Calculated properties

We ran HSE06 on Si3Ge (C2/m) and found that its lowest zone-center optical phonon frequency (negative if imaginary) is 91.62 cm^-1.